{"formula": "wurtzite ZnO", "sg": "P63mc", "case": "Cu on Zn's site next to Si on Zn's site, charge +1, C1 symmetry, local vibrational mode: the highest of 6, mainly a stretch of O-Si", "xc": "PBEsol at r2SCAN's lattice", "remark": "its lab check passed, but had no case like this", "harm. freq. [1/cm]": 878}
{"formula": "C", "sg": "Fd-3m", "case": "Pt on C's site, net spin 3 μB at charge -1 and 2 μB at charge -2", "xc": "HISS", "remark": "from an extrapolated curve; such barriers missed their lab check, and real ones can be far lower", "classical thermal barrier for electron capture from the 1D configuration-coordinate model, starting charge state -1 [eV]": 0.00}
{"formula": "one adsorbed Cu atom on an Ag(100) substrate", "xc": "transition-state theory on PBEsol with r2SCAN+rVV10's prefactor", "remark": "the same calculation in r2SCAN+rVV10 missed its lab check on barriers", "rate constant k_hop(25 °C) per path, easiest direction [s⁻¹]": 1.1, "rate constant k_hop(100 °C) per path, easiest direction [s⁻¹]": 360, "rate constant k_hop(250 °C) per path, easiest direction [s⁻¹]": 270000, "rate constant k_hop(400 °C) per path, easiest direction [s⁻¹]": 1e+07}
{"formula": "reaction Ru(C2H5)Cp(CO)* → Ru(C2H5)(Cp)* + CO* on Ru(10-15)", "xc": "optB88-vdW//rev-vdW-DF2", "remark": "the same calculation in rev-vdW-DF2 missed its lab check; an adsorbate's ring lies on the surface, and has nearly left its metal", "intrinsic activation energy of the surface step, from the adsorbed reactant [eV]": 0.08}
{"formula": "OH-covered monoclinic HfO2(-111) (2.3 terminal OH nm⁻², 2.3 bridging OH nm⁻²)", "case": "band of the Ti-Cl stretch of Cl bonded to Ti (mixed with the antisymmetric Hf-O stretch of O bonded to three Hf and Ti; antisymmetric Hf-O stretch of OH bonded to two Hf; one mode per cell) at the reacting site after the step O-H* + TiCl4 → O-TiCl3* + HCl, 1.3 nm² per periodic cell", "xc": "r2SCAN+rVV10", "remark": "such values missed their lab check in r2SCAN+rVV10; the product may have lower forms; less sure, as it couples to atoms that were held", "harm. freq. [1/cm]": 435, "vibrational wavenumber in the harmonic approximation with hydrogen exchanged for deuterium [1/cm]": 433}
{"formula": "encounter complex in the gas-phase protolytic reaction of WOF4 with PH3 yielding WO(PH2)F3 and HF", "case": "singlet state", "xc": "PBE0-D3(BJ)//ωB97X-D3(BJ)", "remark": "not checked against measurements", "relative enthalpy ΔH at 298 K (isolated reactants taken as zero) [kJ/mol]": -45.8}
{"formula": "amorphous InGaZnO_x (In/Ga/Zn molar ratio 3/2/1)", "case": "O atom (bonded to 3 In and 1 Ga; 3.65 Å from the defect) at an O vacancy (charge +2; the missing O was bonded to 4 In; nearest metals In at 2.3 Å, In at 2.4 Å, In at 2.6 Å, In at 2.7 Å and Ga at 3.3 Å)", "xc": "LAK on r2SCAN geometries", "remark": "such values missed their lab check; a learned potential made the glass; the structure isn't a minimum in HSE06", "¹⁷O quadrupole coupling C_Q (eQV_zz/h) [MHz]": -2.70}
{"formula": "rhombohedral BaTiO3", "sg": "R3m", "case": "palladium in an interstitial position, best-case growth conditions for incorporation, μ_Pd = 0 eV with the elemental standard state as zero", "xc": "r2SCAN with HSE06 band edges", "remark": "a lower state may be missing; not checked against measurements", "formation energy at the VBM for charge state +4 [eV]": -1.49, "formation energy at the VBM for charge state +3 [eV]": -0.98, "formation energy at the VBM for charge state +2 [eV]": -0.39, "formation energy at the VBM for charge state +1 [eV]": 2.63, "formation energy at the VBM for charge state 0 [eV]": 5.71, "formation energy ΔEf with the Fermi level at the center of the bandgap [eV]": 3.57}
{"formula": "Mo", "sg": "Im-3m", "case": "interstitial-substitutional O-S pair (S on the Mo site), 108-site supercell, pair separation 4.09 Å, 1 common host neighbor, O coordinated by 5 Mo", "xc": "r2SCAN", "off-center displacement of S [Å]": 0.49}
{"formula": "an extra W atom in amorphous SiO2", "case": "charge +1, mean over cells' lowest sites", "xc": "r2SCAN", "remark": "a learned potential made the glass", "electrons lost by W according to Bader charge analysis [e]": 1.42, "net spin moment [μ_B]": 2}
{"formula": "Al(CH3)2* → Al(CH3)* + CH3* on Al/Ru-terminated RuAl(110)", "xc": "r2SCAN+rVV10//rev-vdW-DF2", "remark": "this method puts whole depositions too far uphill; the slab's lower magnetic state isn't used", "reaction energy at infinite separation of the adsorbed species [eV]": -0.26}
{"formula": "β-Ga2O3", "case": "complex of a substitutional beryllium impurity at the gallium site and a substitutional chlorine impurity at the oxygen site, charge +1, spin 1/2, on the Ga site with 4 O at a mean 1.84 Å and the O site with 3 Ga at a mean 1.91 Å, about C1 symmetry, nucleus: Ga with 6 O at 1.91 to 2.10 Å, 2.1 Å from the atom with the most spin", "xc": "PBEsol on HSE06 geometries", "remark": "the isotropic part lacks core polarization", "⁶⁹Ga isotropic hyperfine coupling [MHz]": -32.5, "axial hyperfine coupling constant b of ⁶⁹Ga (with A∥ = a + 2b) [MHz]": -0.44}
{"formula": "gas-phase dissociative electron attachment e⁻ + Co(vtms)(CO)2(NO) → Co(vtms)(CO)(NO)⁻ + CO", "case": "vtms: vinyltrimethylsilane", "xc": "B2GP-PLYP-D3(BJ)//ωB97X-D3(BJ)", "remark": "not checked against measurements; the double hybrid and the other functionals disagree", "0 K thermochemical threshold energy [eV]": 0.92}
{"formula": "the reaction SiHCl3* → SiCl3* + H* on Si-terminated TaSi2(10-12) precovered with 7.9 Si per nm²", "case": "1.53 nm² cell", "xc": "r2SCAN+rVV10//rev-vdW-DF2", "remark": "not checked against measurements", "reaction energy at infinite separation of the adsorbed species [eV]": -0.27}
{"formula": "bulk solid phase of MnCl2", "sg": "R-3m", "case": "etch reaction MnCl2(s) + 2 HI(g) → MnI2(g) + 2 HCl(g)", "xc": "r2SCAN+rVV10", "ΔE_rxn per atom removed (overall reaction) [eV]": 2.06}
{"formula": "α-cristobalite SiO2(101) slab with 4.9 single Si–OH groups per square nanometer of surface", "case": "reaction Al-O-H* + ZrCl4 → Al-O-ZrCl3* + HCl (next cycle's ligand exchange; following O-H* + AlMe3 → O-AlMe2* + CH4 and then O-AlMe2* + H2O → O-AlMe(OH)* + CH4 and then O-AlMe(OH)* + H2O → O-Al(OH)2* + CH4; the grafted Al is bonded to one O and one OH of the surface), A_cell = 1.63 nm²", "xc": "rev-vdW-DF2//r2SCAN+rVV10", "remark": "not checked against measurements; the starting surface has a lower form", "adsorption energy prior to reaction (negative values indicate binding) [eV]": -1.57, "overall reaction energy ΔE (isolated reactants → isolated products) [eV]": -0.40, "energy of the separated products relative to the separated reactants for the best site identified [eV]": -0.58, "energy of the adsorbed products relative to the separated reactants, prior to desorption [eV]": -0.81, "ΔE for desorption of the volatile product [eV]": 0.41}
{"formula": "bare θ-TaN(0001), ending in Ta", "case": "surface Ta atom (bonded to 3 N, and to Si and Cl of the adsorbate; level with the adsorbate-free surface's top heavy atom) beside reacted SiMe3Cl (split into C2H6Si (on Ta), CH3 (on Ta) and Cl (on Ta)), areal coverage of 1.12 per square nanometer", "xc": "r2SCAN on r2SCAN+rVV10 geometries", "remark": "the surface is metastable, as it has a lower form; other products may be lower", "Q_Bader of Ta (ground state) [e]": 1.03, "q_Bader(Ta) with the core hole (hole charge included) [e]": 0.42}
{"formula": "thermal (non-plasma) ALD of Ni on Ni(111), a NiCp(NO) half-cycle followed by a N2H4 half-cycle", "case": "doses: 10 Pa for 2 s then 100 Pa for 10 s, with 5 s purges", "xc": "a mean-field microkinetic model on optB88-vdW//rev-vdW-DF2 (worse than guessing on published processes)", "remark": "this model missed its lab check; the model has no sink for the precursor's carbon, so any that stays limits growth; saturation is unsure, as dense layers rebuild the surface; no growth of Ni, with solid C favoured; that may be false, as this functional puts deposition too far uphill", "net per-cycle Ni growth at 100 °C [atoms/nm²]": 0.00, "net per-cycle Ni growth at 200 °C [atoms/nm²]": 0.0089}
{"formula": "bare InAs(110)", "case": "etch step *InF + F2(g) → *InF-F + F (on 1 As), where F is shared with In (F2 splitting its F-F bond; once the site has reacted with 1 F2), 1.57 nm² cell", "xc": "r2SCAN+rVV10", "remark": "not checked against measurements; a barrierless path may exist; a higher saddle may lie on the way; a lower path may exist; the saddle covers only a later part of the step; the saddle covers only part of the step", "Eb,rev [eV]": 0.09}
{"formula": "missing O atom near the interface of a GeO2 film on Ge(001)", "case": "2.1 Å into the amorphous GeO2 from interface 1, total charge 0, reaction: Ge-Ge + H2O → Ge-OH + H-Ge", "xc": "r2SCAN+rVV10", "remark": "one path at one site in one model; not checked against measurements", "energy barrier from the initial state to the transition state [eV]": 1.55, "ETS − EFS [eV]": 0.76, "reaction energy [eV]": 0.79}
{"formula": "an extra Mn atom in amorphous Si2N2O", "case": "mean over cells' lowest sites", "xc": "DD-PBE0 on r2SCAN geometries", "remark": "not checked against measurements; a learned potential made the glass; the guest binds to a flaw of the glass in some cells; this method may prefer other sites", "ε(2+/0) − Ev [eV]": 2.71}
{"formula": "Ga-Zn-O in the amorphous phase (Ga:Zn at. ratio 1:5)", "case": "Zn atom (bonded to 3 O; 2.91 Å from the defect) at interstitial H (charge +1; as a hydroxyl; nearest metals Zn at 2.4 Å, Zn at 2.5 Å, Zn at 2.6 Å, Zn at 2.6 Å and Ga at 2.8 Å)", "xc": "r2SCAN", "remark": "such values missed their lab check; a learned potential made the glass", "⁶⁷Zn C_Q [MHz]": 51.8, "EFG asymmetry parameter η": 0.05}
{"formula": "Ga-Zn-O in the amorphous phase (Ga:Zn at. ratio 1:1)", "case": "O atom (bonded to 1 Ga and 2 Zn; 3.32 Å from the defect) at interstitial H (charge -1; as a hydroxyl; nearest metals Zn at 2.2 Å, Zn at 2.3 Å, Zn at 2.4 Å, Zn at 2.5 Å and Zn at 2.8 Å)", "xc": "HSE06 on r2SCAN geometries", "remark": "such values missed their lab check; a learned potential made the glass; metals trap two of the electrons; includes a lasting rearrangement of the glass", "¹⁷O quadrupole coupling C_Q (eQV_zz/h) [MHz]": 5.20}
{"formula": "HF2⁻ attack on a Si(OH)2F-OSi(OH)3 cluster representing SiO2 with Si–O bond rupture in aqueous medium", "case": "no further explicit waters, etchant at 1 mol/L, associative path", "xc": "DLPNO-CCSD(T)/CBS//B3LYP-D4 plus ωB97M-V/SMD solvation", "remark": "this method missed its lab check; with so few waters the separated reactants lie too high, so the etchant seems too reactive", "G_rel of the reactant complex (RC) at 25 °C, with the infinitely separated reactants set to zero [kJ/mol]": -15.8, "activation free energy from the separated reactants to the first transition state (Si–F bond formation) at 25 °C [kJ/mol]": 4.3, "relative Gibbs energy of the intermediate adduct (25 °C, separated reactants taken as zero) [kJ/mol]": -16.6, "Gibbs free energy of TS2 (Si–O bond cleavage with H transfer) relative to the separated reactants at 25 °C [kJ/mol]": 22.8, "Gibbs free energy change from the separated reactants to the product complex at 25 °C [kJ/mol]": -40.9}
{"formula": "RhCl(CO)2(ads) → RhCl(CO)(ads) + CO(ads) on RhAl(110) (Al/Rh termination, Al precoverage 15.8 nm⁻²)", "case": "slab cell with a surface area of 1.01 nm²", "xc": "r2SCAN+rVV10//rev-vdW-DF2", "remark": "the same calculation in rev-vdW-DF2 missed its lab check on clean surfaces' barriers; the surface itself rearranges; a bond is so stretched that an adsorbate may be little more than its pieces; an adsorbed state may be short-lived; it may split as it lands; the barrier may be far too high, as the path may not begin at the reactant's lowest pose; the saddle has no imaginary mode on a rigid slab", "intrinsic activation energy of the surface step, from the adsorbed reactant [eV]": 0.13}
{"formula": "amorphous InGaZnO_x (In/Ga/Zn molar ratio 1/2/1)", "case": "Ga atom (bonded to 4 O; 2.60 Å from the defect) at an O vacancy holding two H (charge 0; as two H on metals; the missing O was bonded to 2 Ga and 1 Zn; nearest metals Zn at 1.7 Å, Ga at 1.9 Å, Ga at 2.1 Å, Ga at 3.1 Å and Zn at 3.3 Å)", "xc": "LAK on r2SCAN geometries", "remark": "such values missed their lab check; a learned potential made the glass", "⁷¹Ga quadrupole coupling C_Q (eQV_zz/h) [MHz]": -18.8}
{"formula": "bond scission in SiBrI3* yielding SiI3* + Br* on Si-terminated HfSi(210) (axes chosen so that b < c < a)", "xc": "optB88-vdW//rev-vdW-DF2", "remark": "the same calculation in rev-vdW-DF2 missed its lab check; it probably has a faster way to split; a reactant or product has no intact minimum", "apparent activation energy relative to the gas-phase reactant [eV]": -3.33}
{"formula": "amorphous Al2O3 on monolayer MoS2", "case": "Al atom (bonded to 3 O at 1.68 to 1.81 Å and 1 S at 2.41 Å; bonded to the added S; 2.0 Å into the amorphous Al2O3 from the interface) at S on O's site (charge +2; 0.6 Å into the amorphous Al2O3 from the interface) in a stack", "xc": "r2SCAN ΔSCF on HSE06+D3(BJ) geometries", "remark": "atoms' shifts narrowly missed their lab check; one small model of the interface; includes a wider rearrangement of the stack; atoms move off their sites; the frozen core made Al's shifts 12% off in test molecules", "Al 2p chemical shift from the average binding energy in the bulk-like region of the amorphous Al2O3 in the absence of the defect [eV]": 0.29}
{"formula": "gas-phase dissociative ionization e⁻ + CoCp(vtms) → CoCp + SiMe3(vinyl)⁺ + 2 e⁻", "case": "vtms: vinyltrimethylsilane", "xc": "PBE0-D3(BJ)//ωB97X-D3(BJ)", "remark": "not checked against measurements", "0 K thermochemical threshold energy [eV]": 10.94}
{"formula": "the reaction Si2Cl6* → 2 SiCl3* on Si-terminated CoSi2(111) precovered with 3.6 CO per nm²", "case": "1.12 nm² cell", "xc": "harmonic transition-state theory on r2SCAN+rVV10//rev-vdW-DF2", "remark": "the same calculation in rev-vdW-DF2 missed its lab check on clean surfaces' barriers; only an estimate, as no saddle converged; may be too fast, as any rise to the separated fragments isn't counted", "decadic logarithm of the forward rate coefficient in s⁻¹ at 200 °C": -2.1, "decadic logarithm of the forward rate coefficient in s⁻¹ at 300 °C": 0.4, "decadic logarithm of the forward rate coefficient in s⁻¹ at 400 °C": 2.2, "log10(reaction probability per collision from the gas) at 300 °C, site blocking by the layer ignored": -11.3}
{"formula": "hexagonal La2O3", "case": "substitutional cobalt impurity at the lanthanum site, total spin moment of 4 μB in the 0 charge state and 3 μB in the -1 charge state", "xc": "HISS", "remark": "such values missed their lab check", "emission linewidth at 0 K for electron capture by the 0 charge state [eV]": 0.59}
{"formula": "dissociation of CH3C(CH3)CH3* into CH3C(CH2)CH3* and H* on the Si-terminated (112) surface of tetragonal WSi2 precovered with 14.5 Si/nm²", "case": "slab cell with a surface area of 1.24 nm²", "xc": "r2SCAN+rVV10//rev-vdW-DF2", "remark": "the same calculation in rev-vdW-DF2 missed its lab check on clean surfaces' barriers; the surface itself rearranges; an adsorbed state may be short-lived; the layer rearranges into a lower form than its reference; the search may have missed a lower arrangement of the layer", "ETS − E(separately adsorbed products) [eV]": 2.48}